Q: What does r²SCAN+U+rVV10 give for Li2CeMnCl8 in P2/m, #10?
A: The hole eff. mass (b direction) is 3.3 m_e, the hole mass 3° off the bc-plane normal is 9.2 m_e and the effective hole mass along a direction tilted 3° from the c axis is 32 m_e.

Q: What does r2SCAN give for Cs3Ca2F7 in I4/mmm?
A: The in-plane (ab) hole effective mass is 3.0 m_e.

Q: What does r2SCAN give for SrGaPuO5 in C2/c, #15?
A: The effective hole mass along a direction tilted 3° from the c axis is 2.0 m_e and the hole mass 3° off the bc-plane normal is 3.7 m_e.

Q: What does r²SCAN+rVV10 give for C16H14N4O4 in P-1?
A: The hole effective mass at 5 degrees from the crystallographic a direction is 7.4 m_e.

Q: What does r²SCAN+rVV10 give for La3BSe6 in Cmc21?
A: The hole effective mass along the c axis is 0.46 m_e, the hole eff. mass (b direction) is 3.6 m_e and the hole effective mass along a is 3.8 m_e.

Q: What does r2SCAN give for KGaH4 in P42/nmc, #137?
A: The in-plane (ab) hole effective mass is 1.6 m_e and the hole effective mass along the c axis is 9.0 m_e.

Task: estimate the r²SCAN+rVV10 result for C20H24N4O8 in P-1, #2.
Answer: hole effective mass at 2 degrees from the crystallographic a direction 1.4 m_e and effective hole mass along a direction tilted 2° from the c axis 5.7 m_e

Task: estimate the r²SCAN+rVV10 result for CsHgIBr2 in P21/m, #11.
Answer: hole effective mass along the c axis 0.61 m_e, mh* normal to the bc plane 3.7 m_e and hole eff. mass (b direction) 20 m_e

Task: estimate the r²SCAN+rVV10 result for PtTeBr2 in P-1, #2.
Answer: effective mass of holes at an angle of 19° to [11−1] 0.71 m_e, effective mass of holes at an angle of 26° to [1−11] 1.1 m_e and effective mass of holes at an angle of 17° to [011] 1.9 m_e

Task: estimate the r2SCAN result for CaBi2O5 in C2/c, #15.
Answer: hole effective mass along a 1.7 m_e, hole eff. mass (b direction) 1.8 m_e and hole effective mass along the c axis 12 m_e

Task: estimate the r²SCAN+rVV10 result for As2Se5 in Fdd2, #43.
Answer: hole effective mass along the c axis 2.0 m_e, hole eff. mass (b direction) 3.2 m_e and hole effective mass along a 5.7 m_e

Task: estimate the r²SCAN+U result for Mn3Fe2O8 in Pmn21, #31.
Answer: hole eff. mass (b direction) 2.5 m_e, hole effective mass along a 2.6 m_e and hole effective mass along the c axis 44 m_e

Q: What does r²SCAN+rVV10 give for ordered PuOBr0.5Cl0.5 in P4mm, #99?
A: The hole effective mass along the c axis is 12 m_e.

Q: What does r2SCAN give for GaAl2N3 in Cm, #8?
A: The hole eff. mass (b direction) is 1.4 m_e, the hole effective mass at 10 degrees from the crystallographic a direction is 2.0 m_e and the hole effective mass at 10 degrees from the direction perpendicular to the ab plane is 3.2 m_e.

Task: estimate the r²SCAN+rVV10 result for BaGaAs in P3m1.
Answer: in-plane (ab) hole effective mass 0.30 m_e and hole effective mass along the c axis 0.47 m_e

Q: What does r²SCAN+rVV10 give for CsK2MgBr5 in Immm, #71?
A: The hole eff. mass (b direction) is 0.68 m_e and the hole effective mass along the c axis is 23 m_e.

Q: What does r2SCAN give for Sr3LuRhO6 in R-3c, #167?
A: The in-plane (ab) hole effective mass is 4.2 m_e and the hole effective mass along the c axis is 1.2 m_e.

Task: estimate the r2SCAN result for Li3Al2RhO6 in C2/m, #12.
Answer: effective mass of holes at an angle of 6° to [101] 3.9 m_e, hole eff. mass (b direction) 4.5 m_e and effective mass of holes at an angle of 5° to [10−1] 9.2 m_e

Task: estimate the r²SCAN+rVV10 result for BaLa2Se4 in Cmcm.
Answer: hole effective mass along the c axis 0.60 m_e, hole eff. mass (b direction) 4.8 m_e and hole effective mass along a 4.8 m_e

Q: What does r2SCAN give for NaBe2InF8 in C2/m, #12?
A: The hole eff. mass (b direction) is 3.4 m_e and the effective mass of holes at an angle of 6° to [101] is 19 m_e.

Q: What does r²SCAN+U give for NaMgMoF6 in P-31c, #163?
A: The in-plane (ab) hole effective mass is 44 m_e.

Task: estimate the r²SCAN+rVV10 result for Tl3UBr2Cl6 in C2/m, #12.
Answer: effective mass of holes at an angle of 16° to [101] 0.77 m_e, hole eff. mass (b direction) 4.2 m_e and effective hole mass along a direction tilted 35° from the c axis 7.8 m_e

Task: estimate the r²SCAN+rVV10 result for Ca6As2PN in P21/c.
Answer: hole effective mass at 2 degrees from the direction perpendicular to the ab plane 0.84 m_e, hole eff. mass (b direction) 1.7 m_e and hole effective mass at 2 degrees from the crystallographic a direction 3.2 m_e

Q: What does r²SCAN+U give for CoAs2O6 in P-31m, #162?
A: The in-plane (ab) hole effective mass is 6.5 m_e and the hole effective mass along the c axis is 20 m_e.